Within PBE0-D3(BJ)//ωB97X-D3(BJ), gaseous MnCp(NH2) (name: amido(cyclopentadienyl)manganese) (remark: not checked against measurements) is found to have a VIE of 7.16 eV, an adiabatic ionisation potential (AIP) of 7.04 eV, a vertical electron affinity of 0.00 eV, an electron affinity (adiabatic) of 0.13 eV and a vertical photodetachment energy of the anion of 0.36 eV.
Within harmonic transition-state theory on optB88-vdW//rev-vdW-DF2, the reaction CCCC* → 2 C2* on Mo(110) (remark: the same calculation in rev-vdW-DF2 missed its lab check on barriers) is found to have a log10 of the forward rate constant in s⁻¹ at 200 °C of 7.5, a log10 of the forward rate constant in s⁻¹ at 300 °C of 8.5, a log10 of the forward rate constant in s⁻¹ at 400 °C of 9.1 and a log10 of the reverse rate constant in s⁻¹ at 300 °C, per site at unit coverages of -0.3.
the W(CH$_{3}$)$_{6}$* fragmentation step giving W(CH$_{3}$)$_{5}$* + CH$_{3}$* on an W(110) slab was studied in rev-vdW-DF2 (remark: this method puts whole depositions too far uphill), where its reaction energy for separately adsorbed reactants and products equals -4.26 eV.
Within ωB97M-V//ωB97X-D3(BJ), the gas-phase oxidative addition Ru(C2H5)Cp(CO) + CH4 → RuH(C2H5)(CH3)Cp(CO) (remark: this method missed its lab check on transition metals' reaction enthalpies) is found to have a ΔH$_{rxn}$ at 298 K of 63.1 kJ mol⁻¹, a reaction free energy ΔG at 100 °C and 1 bar of 116.9 kJ mol⁻¹, a reaction free energy ΔG at 200 °C and 1 bar of 131.1 kJ mol⁻¹, a reaction free energy ΔG at 300 °C and 1 bar of 145.1 kJ mol⁻¹ and a reaction free energy ΔG at 400 °C and 1 bar of 158.9 kJ mol⁻¹.
Within PBEsol + Boltzmann transport with a constant mean free path, CsCl-type InY (relaxed using the r2SCAN functional) (remark: the same calculation in r2SCAN missed its lab check) is found to have a low-field ordinary Hall constant at 295 K (positive if hole-like) of -6.01 ×10⁻¹⁰ m³/C.
The Zn$_\text{Zr}$ defect in monoclinic zirconia (P2$_{1}$/c) was studied in HSE (remark: this charge state isn't settled), where its distance between Zn and its nearest neighbor O in the -2 charge state equals 2.01 Å and its Zn off-site displacement, q = -2 equals 0.13 Å.
the gas-phase ligand-exchange reaction CuI + AlCl₃ → CuCl + AlCl₂I was studied in collision-limit rate theory on r2SCAN-D4//ωB97X-D3(BJ) (remark: not checked against measurements; no saddle was found, and the real rate may be far lower; the pair may be trapped as a complex), where its log10 of an upper bound on the high-pressure-limit rate coefficient in cm³ molecule⁻¹ s⁻¹ at 100 °C equals -16.8, its log10 of an upper bound on the high-pressure-limit rate coefficient in cm³ molecule⁻¹ s⁻¹ at 200 °C equals -15.1, its log10 of an upper bound on the high-pressure-limit rate coefficient in cm³ molecule⁻¹ s⁻¹ at 300 °C equals -14.0 and its log10 of an upper bound on the high-pressure-limit rate coefficient in cm³ molecule⁻¹ s⁻¹ at 400 °C equals -13.3.
Within HSE06 on r2SCAN geometries, an In atom (bonded to 6 O at 2.10 to 2.30 Å) in amorphous In-Ga-Zn oxide (In:Ga:Zn = 5:1:3) (defect-free, quenched sample 3) (remark: such values missed their lab check, which had only other elements; a learned potential made the glass) is found to have a ¹¹⁵In C_Q of 219 MHz.